DFT results

We ran GW (G0W0 from LDA) on ordered Hf0.5Zr0.5O2 (P-4m2) (+1% equibiaxial strain in (001)) and found that its theoretical min. direct gap is 6.003 eV.